Simulation summary

DFT (r2SCAN) predicts that Hf5N4 in C2/m has a magnetic moment per atom of 0.0 Bohr magnetons per atom. DFT (r2SCAN) gives Ba2Fe6O11 in Pnnm a calculated electronic band gap of 1.2 eV. r2SCAN+rVV10 predicts that IrPrBr in P-3m1, #164 (remark: 4f moments left out) has a magnetic moment per atom of 0.0 Bohr magnetons per atom. r2SCAN+rVV10 gives GeClF3 in Cmc2_1, #36 an E_form of -2.2 eV atom⁻¹. r2SCAN+U predicts that WCrCa2O6 in P2_1/c, #14 has a mass density of 6.02 g cm⁻³ and a decomposition energy (negative if stable) of 24 meV/atom. hybrid DFT (HSE06) predicts that Ca4Bi6O13 in Amm2 has a magnetic moment per atom of 0.0 Bohr magnetons per atom. BEEF-vdW, on RPBE's structures gives a (100)-oriented surface of RhNiY3 in P2_1/m, #11 a H adsorption energy (BEEF-vdW) of -0.70 eV, a CO adsorption energy (BEEF-vdW) of -1.95 eV and a ΔE_H* − ΔE_CO* (BEEF-vdW) of 1.25 eV. r2SCAN+rVV10 predicts that MnLiI3 in R-3, #148 has an E_form of -1.0 eV atom⁻¹. DFT (PBEsol) gives Zr2C in P-3m1, #164 a calculated electronic band gap of 0.0 eV. the study of a defect (r2SCAN, against HSE06's band edges) gives B_P in Cu3POSe3 in Cm, #8 a ΔHf of the defect at EF = E_VBM + Eg/2 in its most favorable growth limit of 2.84 eV and a ΔHf of the defect at EF = E_VBM + Eg/2 on its energetically preferred site, in its most favorable growth limit of 2.84 eV. r2SCAN+rVV10 gives Hf5Zn3 in P4/mmm a K0 of 123 GPa. DFT (r2SCAN) predicts that a (22-1)-oriented surface of LaAgC2O6 in C2/c, #15 has a valence band maximum below the vacuum level of 6.1 eV. DFT (PBEsol) predicts that the (101) surface of Ti5Te in C2/m has a surface energy per unit area of 1.6 J/m^2. DFT (r2SCAN) gives a (01-13)-oriented surface of Ga2AgSc3 in P-3m1, #164 a surface energy per unit area of 1.4 J/m^2. r2SCAN+rVV10 with independent particles and G0W0's gap, where absorption reaches 1 per μm predicts that TlBC4N4 in I4_1/a, #88 (gap: G0W0, wavelength: 589, thickness: 500) has a photon energy at α = 1 × 10⁴ cm⁻¹ of 8.05 eV. DFT (r2SCAN) gives a (01-15)-oriented surface of Ni3Hf2Si in R-3m, #166 (without spin polarization) a surface energy per unit area of 2.2 J/m^2.